Fe3Pd2 (I4/mmm) was studied in EAM (force field), where its volume equals 12.7 Å³/atom.